Simulation summary

compound; symmetry; system; functional; workfunction [eV]
TiTaIr2; P4/mmm; (110) surface, 8.2 Å film; HISS; 4.62